Simulation summary

We ran HSE06 on r²SCAN+rVV10 geometries on the SMoSe/SeMoS bilayer of Janus MoSSe in the AbA BcB configuration (biaxially strained by +2%, stacking written from the bottom layer up, anion sites capitalized) (remark: not checked against measurements) and found that its computed Eg is 1.39 eV. When H interstitial (H_i) near the interface, o-Hf0.5Zr0.5O2(100) on a-SiO2 (interface 1, 2.3 Å deep in orthorhombic Hf0.5Zr0.5O2, binds 1 O when in charge state +1 and 1 Si when in charge state -1) is calculated with HISS (remark: one site in one model; the H stays a proton, with its electrons on the stack's own atoms; its depth differs with its charge; the same calculation in HSE06 missed its lab check), the effective correlation energy U for defect charge q = 0 is -3.55 eV.